Calculated properties

When LiGeNO (Pca21) is calculated with mBJ, the hole conductivity effective mass (directional harmonic mean) is 1.087 m0.
When Al4AsSb3 (Cm) is calculated with GLLB-SC, the hole conductivity effective mass (directional harmonic mean) is 0.233 m0.
When InAl2P2As (P3m1) ([1-100]–[11-20] shear strain: +1.12%) is calculated with LDA, the hole conductivity effective mass (directional harmonic mean) is 0.222 m0, the elastic strain energy is 0.385 meV/atom and the shear stress is 0.493 GPa.
When YAlO3 (I4/mcm) is calculated with PBE (remark: doubtful), the hole conductivity effective mass (directional harmonic mean) is 0.987 m0.
When TiSiO4 (P63mc) is calculated with r2SCAN (remark: doubtful), the hole conductivity effective mass (directional harmonic mean) is 1.814 m0.
We ran r2SCAN on tetragonal Ruddlesden-Popper Sr3Hf2O7 ((001) in-plane biaxial strain of +0.8%) and found that its hole conductivity effective mass (directional harmonic mean) is 1.462 m0, its elastic strain energy is 1.881 meV/atom and its mean in-plane stress (negative in compression) is 2.515 GPa.
When ScGaP2O8 (P-4) ((001) in-plane biaxial strain of +2%) is calculated with r2SCAN (remark: doubtful), the hole conductivity effective mass (directional harmonic mean) is 5.297 m0.
When Ge3Si7 (R3m) is calculated with PBE, the hole conductivity effective mass (directional harmonic mean) is 0.157 m0.
We ran PBEsol on GaAlN2 (Pm) (-2.4% biaxial strain in the (010) plane) and found that its hole conductivity effective mass (directional harmonic mean) is 0.634 m0, its elastic strain energy is 15.56 meV/atom and its mean in-plane stress (negative in compression) is -9.383 GPa.
When WMo3S8 (Pmm2) (+0.75% biaxial strain in the (010) plane) is calculated with rev-vdW-DF2, the hole conductivity effective mass (directional harmonic mean) is 0.720 m0, the elastic strain energy is 1.541 meV/atom and the mean in-plane stress (negative in compression) is 2.032 GPa.
When Pb2ZrTiO6 (P4/mmm) (initial space group P4/mmm) is calculated with LDA, the hole conductivity effective mass (directional harmonic mean) is 0.432 m0.
When MgZnO2 (P4/mmm) (uniaxial strain ∥ [100]: +2%) is calculated with TPSS (remark: doubtful), the hole conductivity effective mass (directional harmonic mean) is 0.747 m0.